DFT results

When orthorhombic Sc3Ni2Si2 (space group Pbcm) is calculated with DFT-r2SCAN, the Ni-site Vzz is 5.02 ×10²¹ V/m², the electric field gradient asymmetry η at the nickel nucleus is 0.04, the Ni quadrupolar coupling constant CQ (absolute value) is 19.7 MHz and the highest Ni NQR frequency is 9.83 MHz.
We ran DFT-r2SCAN on tetragonal FeCuSn4 (space group I4/mcm) and found that its Sn-site Vzz is 7.65 ×10²¹ V/m² and its electric field gradient asymmetry η at the tin nucleus is 0.94.
We ran r2SCAN+rVV10 on tetragonal NaCd2GaTe4 (space group I-42m) and found that its Na-site Vzz is 0.78 ×10²¹ V/m², its electric field gradient asymmetry η at the sodium nucleus is 0.00, its Na quadrupolar coupling constant CQ (absolute value) is 1.97 MHz, its highest Na NQR frequency is 0.985 MHz, its Cd-site Vzz is 3.07 ×10²¹ V/m² and its electric field gradient asymmetry η at the cadmium nucleus is 0.00.
We ran DFT-r2SCAN on tetragonal ScCoPt2 (space group P4/mmm) and found that its Sc-site Vzz is -1.17 ×10²¹ V/m², its electric field gradient asymmetry η at the scandium nucleus is 0.80, its Sc quadrupolar coupling constant CQ (absolute value) is 6.21 MHz, its highest Sc NQR frequency is 1.24 MHz, its Co-site Vzz is 2.17 ×10²¹ V/m² and its electric field gradient asymmetry η at the cobalt nucleus is 0.03.
When triclinic C28H26CuN4O6 (space group P-1) is calculated with r2SCAN+rVV10, the Cu-site Vzz is -2.77 ×10²¹ V/m², the electric field gradient asymmetry η at the copper nucleus is 0.76, the Cu quadrupolar coupling constant CQ (absolute value) is 14.7 MHz and the highest Cu NQR frequency is 8.03 MHz.
When monoclinic C8H6Br2O4 (space group P21/c) is calculated with r2SCAN+rVV10, the Br-site Vzz is 78.3 ×10²¹ V/m², the electric field gradient asymmetry η at the bromine nucleus is 0.16, the Br quadrupolar coupling constant CQ (absolute value) is 584 MHz and the highest Br NQR frequency is 293 MHz.
We ran DFT-r2SCAN on tetragonal SrIrPtGa2 (space group P4/nmm) and found that its Sr-site Vzz is 1.88 ×10²¹ V/m², its electric field gradient asymmetry η at the strontium nucleus is 0.00, its Sr quadrupolar coupling constant CQ (absolute value) is 13.9 MHz and its highest Sr NQR frequency is 2.31 MHz.
When orthorhombic CsCuO2 (space group Cmcm) is calculated with DFT-r2SCAN, the Cs-site Vzz is 7.00 ×10²¹ V/m², the electric field gradient asymmetry η at the cesium nucleus is 0.60, the Cs quadrupolar coupling constant CQ (absolute value) is 0.580 MHz, the highest Cs NQR frequency is 0.120 MHz, the Cu-site Vzz is -10.1 ×10²¹ V/m² and the electric field gradient asymmetry η at the copper nucleus is 0.22.